Calculated properties

Si4GeC3 in P-43m, neutral C-on-Ge antisite, 32-atom cell | SCAN | mean density of states in a window of roughly ±0.4 eV centred on E$_{F}$: 0.061 states/eV per atom
MoReS$_{4}$ in C2/m, no. 12, 2D slab, 5 monolayers | r2SCAN+D3(BJ)-ATM | vacuum work function: 4.56 eV
chalcopyrite InLiTe$_{2}$ in I$\bar{4}$2d, no. 122, sodium substituting for lithium (Na$_{\mathrm{Li}}$), 1 in every 8 substituted | r2SCAN | lattice parameter a: 6.566 Å | c-axis lattice parameter: 12.65 Å | average distance from the impurity site to the 4 nearest atoms: 2.969 Å | change in average atomic volume: 2.048 %
OZn in F$\bar{4}$3m, no. 216, (110) surface, 8.2 Å thick | PBE+D4 | VBM depth below vacuum: 5.99 eV; vs lab value: OZn (P63mc): ionisation energy 7.7 eV (hole-blocking layer, quoted as HOMO level)
C$_{2}$Si$_{3}$ in Cm, no. 8 | PBEsol+D3(BJ) | mean density of states in a window of roughly ±0.4 eV centred on E$_{F}$: 0.123 states/eV per atom
γ-Ag$_{5}$Zn$_{8}$, magnesium substituting for zinc (Mg$_{\mathrm{Zn}}$) (12-fold site), 1 in every 16 substituted | PET-MAD-S 1.6 (machine-learned potential) | ΔE$_{sub}$: -0.33 eV
orthorhombic S$_{2}$Si, aluminum substituting for silicon (Al$_{\mathrm{Si}}$), 1 in every 16 substituted | r2SCAN+D3(BJ) | lattice parameter a: 5.414 Å | cell length b: 9.725 Å | c-axis lattice parameter: 5.530 Å | average distance from the impurity site to the 4 nearest atoms: 2.244 Å | change in average atomic volume: -0.012 %
Fe$_{4}$PdPt$_{3}$ in Cmmm, no. 65, nickel substituting for platinum (Ni$_{\mathrm{Pt}}$) (next to 8 Fe, 2 Pd and 2 Pt), with 8.33% nickel | PBEsol | mean density of states in a window of roughly ±0.4 eV centred on E$_{F}$: 0.753 states/eV per atom | spin polarization near E$_{F}$: -50.17 % | net magnetic moment of the simulation cell (spin only): 53.63 μ_B | largest local spin magnetic moment μ$_{spin}$: 2.961 μ_B
wurtzite AsIn, (10$\bar{1}$0) surface, 3.7 Å thick | r2SCAN | VBM depth below vacuum: 5.27 eV; vs lab value: AsIn (F-43m): ionisation energy 5.31 eV (photothreshold)
BaCl$_{2}$ in P$\bar{6}$2m, no. 189, (10$\bar{1}$0) surface, 6.9 Å thick | PBEsol | CBM depth below vacuum: 2.30 eV
Mg3NiC4 in Immm, (010) surface, 4.3 Å film | PBE (remark: doubtful: it includes the strain energy of another functional's geometry) | E$_{surf}$: 0.49 J/m2
Pb2SnSe3 in P-3m1, (11-20) surface, 6.4 Å film | PBEsol | vacuum work function: 4.12 eV
AlB2N3 in Imm2, (100) surface, 5.5 Å film | HSEsol | CBM depth below vacuum: 2.77 eV
AgKO$_{2}$ in P2$_{1}$/c, no. 14 | PBEsol | CBM effective mass: 1.00 m0
MnP-type CrP, (100) surface, 7.9 Å thick | PBE (remark: doubtful) | mean density of states in a window of roughly ±0.2 eV centred on E$_{F}$: 0.987 states/eV per atom
W₂NbC₂N in P3m1, P at the N position, 1-in-4 replacement | BLYP (remark: doubtful: it includes the strain energy of another functional's geometry) | ΔE$_{sub}$: 2.72 eV